orthorhombic GePb3 in Pmmn; r²SCAN; density of states N(E) averaged over approximately E_F ± 0.2 eV: 0.226 states/eV per atom
hexagonal tantalum gold mercury carbide (Ta4AuHgC2) in P-6m2; WC; density of states N(E) averaged over approximately E_F ± 0.2 eV: 0.400 states/eV per atom
WTlCl6 in F-43m; HSE; density of states N(E) averaged over approximately E_F ± 0.2 eV: 0.997 states/eV per atom
FeTi2Ga2 in P4/mbm, +3% biaxial strain in the (001) plane; PBEsol+SOC; density of states N(E) averaged over approximately E_F ± 0.2 eV: 0.670 states/eV per atom; maximum local spin moment: 1.835 Bohr magnetons; maximum magnitude of the site-projected orbital moment: 0.058 Bohr magnetons